Calculated properties

rhombohedral Sn3Bi2Te6 (0001) in R-3m | r²SCAN+rVV10 | surface energy per unit area 0.15 J/m^2
Heusler VCo2Si | PBEsol+DMFT at 600 K with a fixed double counting, paramagnetic | PM-state E_gap (DMFT) 0.0 eV | m*/m_band (DMFT) 1.87 | DMFT electronic specific heat coefficient per formula unit 39.8 mJ/(mol K²) | largest single-axis instantaneous local moment from dynamical mean-field theory 1.84 μ_B | largest long-time local moment (z component, paramagnetic DMFT) 0.60 μ_B
monoclinic SiTeS in C2/m | r²SCAN+rVV10 | average volume per atom 29.9 A^3/atom
orthorhombic Sc7Ge2Te2 in Imm2 | DFT (PBEsol) | net magnetization 0.00 μB per atom
orthorhombic InGeAs in Imm2 | r²SCAN+rVV10 | crystal density 5.52 g cm⁻³ | decomposition energy (negative if stable) 71 meV atom⁻¹ | cohesive energy per atom 3.43 eV per atom
orthorhombic As4S3 (031) in Pnma | r²SCAN+rVV10 | surface energy per unit area 0.16 J/m^2
orthorhombic CdAg2SiS4 in Pmn21 | HSE06 hybrid DFT | net magnetization 0.00 μB per atom
Ti5FeSb2 in I4/mcm | r2SCAN meta-GGA (remark: the magnetic order is undecided) | net magnetization 0.31 μB per atom
triclinic SbI3Br2Cl6 in P-1 | HSE06 hybrid DFT | calculated lowest direct bandgap 2.11 eV
hexagonal GaSr3N3 in P63/m | r2SCAN meta-GGA | ΔE_f -0.81 eV per atom
monoclinic RbGeICl2 in Cm | G0W0@r²SCAN | calculated direct–fundamental quasiparticle gap difference (G₀W₀, electron–hole interaction neglected) 0.00 eV
trigonal Er2O2Se in P-3m1 | HSE06 hybrid DFT (remark: 4f moments left out) | net magnetization 0.00 μB per atom
Ba3InAs3 in Pnma | HSE06, with r²SCAN's spin-orbit correction | calculated absorber band gap in the cell 0.98 eV
monoclinic Fe2Ba2LiN3 in C2/c, double counting: fixed, bands: pbesol, kelvin: 600 | PBEsol+DMFT at 600 K with a fixed double counting, paramagnetic | PM-state E_gap (DMFT) 0.0 eV | largest long-time local moment (z component, paramagnetic DMFT) 2.29 μ_B | largest single-axis instantaneous local moment from dynamical mean-field theory 2.599 μ_B
ScNi2 in Fd-3m, (100) surface, no spin | r2SCAN meta-GGA | work function Φ 3.68 eV
SrMnSeO6 in P312 | r²SCAN+U | shear modulus μ 59 GPa | Young modulus 152 GPa